Simulation summary

## removal of one oxygen atom from an isolated B(O)H molecule to leave BH
CCSD(T)//ωB97X-D3(BJ) results
remark: not checked against measurements
bond dissociation energy at 0 K: 9.44 eV

## gas-phase dissociation Mo(EtCp)(CO) → Mo(EtCp) + CO
r2SCAN-D4//ωB97X-D3(BJ) results
remark: not checked against measurements
bond dissociation energy at 0 K: 2.47 eV

## removal of one oxygen atom from an isolated MnOBr molecule to leave MnBr
ωB97M-V//ωB97X-D3(BJ) results
remark: not checked against measurements; spin-contaminated
bond dissociation energy at 0 K: 4.04 eV

## gas-phase dissociation HfCp2(OMe) → HfCp(OMe) + Cp
ωB97M-V//ωB97X-D3(BJ) results
remark: not checked against measurements; spin-contaminated
bond dissociation energy at 0 K: 4.32 eV